DFT results

compound	symmetry	system	functional	remark	result
P42/mnm MgF2(100) on Fddd Sc2Se3(001)	-	-	r2SCAN+rVV10	-	ideal work of separation 0.687 J m⁻²; shortest interatomic distance across the interface 1.99 Å; interface dipole Δ -0.664 eV
cubic NaCl(110)/orthorhombic ScAlN₂(110) [wurtzite (10-10)] heterojunction	-	-	r2SCAN+rVV10 with HSE06 band edges	-	valence band discontinuity ΔEv (positive if higher in the film) -3.50 eV; conduction band discontinuity ΔEc (positive if higher in the film) -1.02 eV
Sc₃Ti₂Ta₂AlB₈C₂	P6̄m2	partner: Cu(001)	r2SCAN+rVV10	-	interfacial adhesion work W_adh with Cu(001) at the r²SCAN+rVV10 level 4.58 J m⁻²
Al₅TiO₉	P1̄	-	DFT-r2SCAN	-	cell volume per atom 9 Å³ per atom
vertical Sb₂Te₃/PdSe₂ heterostructure of monolayers	-	-	r2SCAN+rVV10 with HSE06 band edges	this method failed a lab check: barrier for holes	valence band discontinuity ΔEv (positive if higher in the bottom layer) -0.710 eV
Mg₂Zn₂InNS₄	Pca2₁	-	DFT-HSE06	-	calculated band-gap energy 2.5 eV
cubic NaCl(110) grown on cubic Cu₃TaS₄(110), coincidence cell 2	-	-	r2SCAN+rVV10	-	ideal work of separation 0.661 J m⁻²; shortest interatomic distance across the interface 2.20 Å; interface dipole Δ -0.485 eV
hexagonal TiB₂(0001) grown on antiperovskite Ti₃InN(111), coincidence cell 2	-	-	r2SCAN+rVV10	-	ideal work of separation 7.36 J m⁻²; shortest interatomic distance across the interface 2.32 Å; ΔΦ (film relative to the substrate) 1.72 eV
monoclinic Al₂O₃(100)/tetragonal HfO₂(001) heterojunction	-	-	r2SCAN+rVV10 with HSE06 band edges	-	valence band discontinuity ΔEv (positive if higher in the film) 1.15 eV; conduction band discontinuity ΔEc (positive if higher in the film) 1.49 eV
Ti₆AgIn	Amm2	-	DFT-r2SCAN	-	net spin moment 0.0 μB/atom
hexagonal Co(0001)/SiO₂(101) [P4₁2₁2] interface	-	-	r2SCAN+rVV10 with HSE06 band edges	this method failed a lab check: a barrier's change between two metals on one substrate	ΦBn 3.24 eV; ΦBp 4.32 eV
cubic BAs(110) grown on α-AlAsO₄(011̄2)	-	-	r2SCAN+rVV10	-	shortest interatomic distance across the interface 1.45 Å
cubic GaN(110)/cubic SiGe(110) heterojunction	-	-	r2SCAN+rVV10 with HSE06 band edges	-	valence band discontinuity ΔEv (positive if higher in the film) -2.22 eV; conduction band discontinuity ΔEc (positive if higher in the film) -0.229 eV
trigonal NiTe₂(0001) grown on chalcopyrite CuAlTe₂(110)	-	-	r2SCAN+rVV10	this method failed a lab check: work of separation	ideal work of separation 0.327 J m⁻²
cubic NaCl(110) grown on SiO₂(100) [P4₁2₁2], coincidence cell 2	-	-	r2SCAN+rVV10	-	shortest interatomic distance across the interface 2.04 Å
Fm-3m Ag(111) on P42/mnm GeO2(100), fit 3	-	-	r2SCAN+rVV10	-	shortest interatomic distance across the interface 2.41 Å; interface dipole Δ -1.13 eV
R-3m Ti8C5(0001) on P63mc AlN(0001)B, fit 3	-	-	r2SCAN+rVV10 with HSE06 band edges	this method failed a lab check: a barrier's change between two metals on one substrate	ΦBn 1.29 eV; ΦBp 4.35 eV
rhombohedral ZnSnF₆(011̄2) grown on rhombohedral InF₃(011̄2)	-	-	r2SCAN+rVV10	-	shortest interatomic distance across the interface 1.94 Å; interface dipole Δ -0.0583 eV
SnTa on amorphous HfSiO4	-	-	r2SCAN with HSE06 band edges	a learned potential made the glass; doubtful	ΦBp 4.11 eV
rock-salt HoN(100) grown on trigonal La₂O₂Se(0001)	-	-	r2SCAN+rVV10	-	ideal work of separation 1.42 J m⁻²; shortest interatomic distance across the interface 2.21 Å; interface dipole Δ 0.250 eV
PaTe	Pm3̄m	-	r2SCAN+rVV10	-	heat of formation -0.8 eV per atom
cubic Na₂Se(110)/cubic Mg₂Sn(110) heterojunction, coincidence cell 3	-	-	r2SCAN+rVV10 with HSE06 band edges	-	valence band discontinuity ΔEv (positive if higher in the film) -3.19 eV; conduction band discontinuity ΔEc (positive if higher in the film) -0.288 eV
cubic LaAlO₃(100) grown on orthorhombic ZnGeN₂(010)	-	-	r2SCAN+rVV10	-	ideal work of separation 2.43 J m⁻²; shortest interatomic distance across the interface 1.84 Å; interface dipole Δ -1.43 eV
P-6m2 InSe(0001) on P6322 BaAl2O4(0001)	-	-	r2SCAN+rVV10	-	ideal work of separation 0.335 J m⁻²; shortest interatomic distance across the interface 2.89 Å; interface dipole Δ -0.421 eV